DFT results

Q: What does GGA-PBEsol give for W3Co3SnGeSi2 (Pm)?
A: The average distance from the W site to its first coordination shell is 2.704 angstrom.